Calculated properties

## organosilica glass (SiCOH) with equimolar CH3 and Si (model composition Si22C22O33H66), reaction Si-CH3 + CH3OH → Si-OCH3 + CH4 of one molecule with one Si-CH3 bond, one typical bond, r = 1.84 Å, θ(Si–C–X) = 110°/111°/113°, nearest neighbors of attacked Si: 3 O and 1 C, of leaving C: 3 H and 1 Si
r²SCAN+rVV10 results
remark: the glass is a bond-switching model
ZPE(pre-reaction complex) − ZPE(free molecule) − ZPE(empty glass): 0.07 eV
ZPE(TS) − ZPE(free gas) − ZPE(empty glass): -0.05 eV
zero-point contribution to the reaction energy (referenced to the isolated molecule and the empty glass, by-product in the gas phase): -0.01 eV

## amorphous HfAl2O5, reaction Al-O + H2 → Al-H + H-O of one molecule with one Al-O bond, at one 1.79 Å bond picked as typical, with the attacked Al bonded to 4 O, and the leaving O to 2 Al and 2 Hf at angles of 107°, 109° and 110° to the bond
r²SCAN+rVV10 results
remark: a learned potential made the glass; other bonds change too
ZPE(pre-reaction complex) − ZPE(free molecule) − ZPE(empty glass): 0.24 eV

## Y2O3 in the amorphous state, reaction Y-O + NH3 → Y-NH2 + H-O of one molecule with one Y-O bond, attack at the Y of one YO6 unit, on a typical 2.44 Å bond whose leaving O is shared by 4 Y at 100°, 106° and 142° to it
r²SCAN+rVV10 results
remark: a learned potential made the glass; other bonds change too; counted from a lower form of the glass
ZPE(pre-reaction complex) − ZPE(free molecule) − ZPE(empty glass): 0.10 eV

## InGaZnO4 in the amorphous state, reaction Zn-O + H2S → Zn-SH + H-O of one molecule with one Zn-O bond, at one 1.97 Å bond picked for a low transition state and for a low product, with the attacked Zn bonded to 4 O, and the leaving O to 2 Zn and 2 In at angles of 84°, 113° and 166° to the bond
r²SCAN+rVV10 results
remark: a learned potential made the glass; other bonds change too
ZPE(pre-reaction complex) − ZPE(free molecule) − ZPE(empty glass): 0.12 eV

## Nb2O5 in the amorphous state, reaction Nb-O + CH3OH → Nb-OCH3 + H-O of one molecule with one Nb-O bond, attack at the Nb of one NbO5 unit, 1.83 Å bond taken as typical, leaving O shared by 2 Nb with a bridging angle of 136°
r²SCAN+rVV10 results
remark: a learned potential made the glass; other bonds change too; includes a lasting rearrangement of the glass
ZPE(pre-reaction complex) − ZPE(free molecule) − ZPE(empty glass): 0.11 eV

## Si-rich a-SiN:H with 13 at.% H (Si52N56H16 model), reaction Si-H + H2 → Si-H + H2 of one molecule with one Si-H bond, H bound to 1 Si is displaced from Si with 1 H and 3 N ligands, at a single representative 1.48 Å bond
r²SCAN+rVV10 results
remark: the glass is a bond-switching model
ZPE(pre-reaction complex) − ZPE(free molecule) − ZPE(empty glass): 0.09 eV

## ZrSiO4 in the amorphous state, reaction Zr-O + NH3 → Zr-NH2 + H-O of one molecule with one Zr-O bond, one typical site with d(Zr–O) = 2.24 Å, CN(attacked Zr) = 6 O, CN(leaving O) = 1 Si + 2 Zr, angles at O = 106° and 129° to this bond
r²SCAN+rVV10 results
remark: a learned potential made the glass; other bonds change too
ZPE(pre-reaction complex) − ZPE(free molecule) − ZPE(empty glass): 0.11 eV

## amorphous Si:H at 10 at.% H concentration (cell composition H12Si108), reaction Si-Si + CH3OH → Si-OCH3 + H-Si of one molecule with one Si-Si bond, at one representative 2.38 Å bond, attacked Si coordinated to 4 Si, leaving Si coordinated to 4 Si at 96°, 110° and 131° to that bond
r²SCAN+rVV10 results
remark: a learned potential made the glass; some cells of the glass have a lower form
ZPE(pre-reaction complex) − ZPE(free molecule) − ZPE(empty glass): 0.05 eV

## methyl-terminated OSG (SiCOH) with Me/Si ≈ 0.33 (Si30C10O55H30 cell), reaction Si-CH3 + H2S → Si-SH + CH4 of one molecule with one Si-CH3 bond, for one 1.84 Å Si–C bond selected for low transition-state energy, attacked Si coordinated by 3 O and 1 C, leaving C by 3 H and 1 Si, at 109°, 111° and 112° to the breaking bond
r²SCAN+rVV10 results
remark: the glass is a bond-switching model
ZPE(pre-reaction complex) − ZPE(free molecule) − ZPE(empty glass): 0.04 eV
ZPE(TS) − ZPE(free gas) − ZPE(empty glass): 0.00 eV
zero-point contribution to the reaction energy (referenced to the isolated molecule and the empty glass, by-product in the gas phase): 0.07 eV

## reduced-density amorphous SiO2, reaction Si-O + HCl → Si-Cl + H-O of one molecule with one Si-O bond, attack at the Si of one SiO4 unit, 1.62 Å bond taken as typical, leaving O shared by 2 Si with a bridging angle of 123°
r²SCAN+rVV10 results
remark: the glass is a bond-switching model
ZPE(pre-reaction complex) − ZPE(free molecule) − ZPE(empty glass): 0.04 eV
zero-point energy correction to the reaction energy (relative to the free gas and the empty glass): 0.14 eV

## amorphous SiOₓ with x = 1.75 (modelled as Si40O70), reaction Si-O + HBr → Si-Br + H-O of one molecule with one Si-O bond, at one 1.63 Å bond picked as typical, with the attacked Si bonded to 4 O, and the leaving O to 2 Si at an angle of 137° to the bond
r²SCAN+rVV10 results
remark: the glass is a bond-switching model
ZPE(pre-reaction complex) − ZPE(free molecule) − ZPE(empty glass): 0.05 eV
zero-point energy correction to the reaction energy (relative to the free gas and the empty glass): 0.14 eV

## GeO2 in the amorphous state, reaction Ge-O + HBr → Ge-Br + H-O of one molecule with one Ge-O bond, attack at the Ge of one GeO4 unit, 1.76 Å bond taken as typical, leaving O shared by 2 Ge with a bridging angle of 116°
r²SCAN+rVV10 results
remark: a learned potential made the glass
ZPE(pre-reaction complex) − ZPE(free molecule) − ZPE(empty glass): 0.05 eV

## amorphous GeS2, reaction Ge-S + H2S → Ge-SH + H-S of one molecule with one Ge-S bond, at one 2.26 Å bond picked as typical, with the attacked Ge bonded to 4 S, and the leaving S to 2 Ge at an angle of 82° to the bond
r²SCAN+rVV10 results
remark: a learned potential made the glass
ZPE(pre-reaction complex) − ZPE(free molecule) − ZPE(empty glass): 0.09 eV
ZPE(TS) − ZPE(free gas) − ZPE(empty glass): 0.04 eV
zero-point energy correction to the reaction energy (relative to the free gas and the empty glass): 0.08 eV

## amorphous ZnSnO3, reaction Zn-O + NH3 → Zn-NH2 + H-O of one molecule with one Zn-O bond, at one 2.01 Å bond picked for a low transition state, with the attacked Zn bonded to 4 O, and the leaving O to 2 Sn and 1 Zn at angles of 98° and 132° to the bond
r²SCAN+rVV10 results
remark: a learned potential made the glass; other bonds change too; the energy may include a settling of the glass
ZPE(pre-reaction complex) − ZPE(free molecule) − ZPE(empty glass): 0.15 eV
zero-point energy correction to the reaction energy (relative to the free gas and the empty glass): 0.13 eV

## B- and P-doped silica glass with B:P:Si = 3:2:14 (simulated as Si28B6P4O75), reaction P=O + H2 → P(H)-OH of one molecule with one P=O bond, at one 1.46 Å bond picked for a low transition state, with the attacked P bonded to O at 1.46, O at 1.55, O at 1.57 and O at 1.57 Å, and the double bond's O to 1 P
r²SCAN+rVV10 results
remark: the glass is a bond-switching model
ZPE(pre-reaction complex) − ZPE(free molecule) − ZPE(empty glass): 0.14 eV
zero-point energy correction to the reaction energy (relative to the free gas and the empty glass): 0.28 eV